Computed values

| formula | space group | method | remark | top optical phonon [cm⁻¹] |
|---|---|---|---|---|
| Y₅NiSe₄ (yttrium nickel selenide) | I4/m, tetragonal | PBEsol | without LO-TO splitting | 206 |
| RuRh2Ga3 | P4/mmm | PBEsol | without LO-TO splitting | 257 |
| LaYAgCu intermetallic | F4̄3m, cubic | PBEsol | without LO-TO splitting | 128 |
| Sc₂NiCu₆ intermetallic | C2/m, monoclinic | MACE-MPA-0 (machine-learned potential) | without LO-TO splitting | 243 |
| KZrTe₂ (potassium zirconium telluride) | R3m, rhombohedral | PBEsol | without LO-TO splitting | 226 |
| CaCoTeO₅ | C2/c, monoclinic | PET-OMat-S (machine-learned potential) | without LO-TO splitting | 714 |
| SrMgGa₄ intermetallic | P6/mmm, hexagonal | PBEsol | without LO-TO splitting | 211 |
| Ba₂Zn₂O₂SeTe | P3m1, trigonal | SevenNet-l3i5 (machine-learned potential) | without LO-TO splitting | 512 |
| BaAgF₅ (barium silver fluoride) | P1̄, triclinic | PBEsol | without LO-TO splitting | 592 |
| FePtPdNi intermetallic | R3m, rhombohedral | PET-OMat-S (machine-learned potential) | without LO-TO splitting | 252 |
| RuFeRhGa intermetallic | F4̄3m, cubic | PBEsol | without LO-TO splitting | 231 |
| YNiAl₄Ge₂ (yttrium nickel aluminum germanide) | R3̄m, rhombohedral | PBEsol | without LO-TO splitting | 337 |
| NiCu4Al2 | R3m | EAM (force field) | without LO-TO splitting | 278 |
| Mg₂HfGa₅ intermetallic | I4/mmm, tetragonal | PET-OMAD-S (machine-learned potential) | without LO-TO splitting | 317 |
| Sc₂Mn₂CSi₂ | I4/mmm, tetragonal | PET-OMat-S (machine-learned potential) | without LO-TO splitting | 624 |
| Fr₂KAlCl₆ (francium potassium aluminum chloride) | Fm3̄m, cubic | PET-MAD-S 1.6 (machine-learned potential) | without LO-TO splitting | 327 |
| V2Ti2O7 | C2/m | PET-OMat-S (machine-learned potential) | without LO-TO splitting | 873 |
| ZrTa₂NbN₄ (zirconium tantalum niobium nitride) | P4mm, tetragonal | PBEsol | without LO-TO splitting | 590 |
| SrIrNiSb₂ (strontium iridium nickel antimonide) | P4/nmm, tetragonal | SevenNet-l3i5 (machine-learned potential) | without LO-TO splitting | 169 |
| In₂Ga₂S₃Se₃ | C2, monoclinic | PET-OMAD-S (machine-learned potential) | without LO-TO splitting | 317 |
| Zr₂WSi₂ (zirconium tungsten silicide) | P4/mbm, tetragonal | PBEsol | without LO-TO splitting | 450 |
| InAl₂P₂Sb | P3m1, trigonal | PBEsol | without LO-TO splitting | 403 |
| AlSnS2 | I4/mcm | LDA | without LO-TO splitting | 484 |
| Cr₂Rh₅ intermetallic | C2/c, monoclinic | PBEsol | without LO-TO splitting | 273 |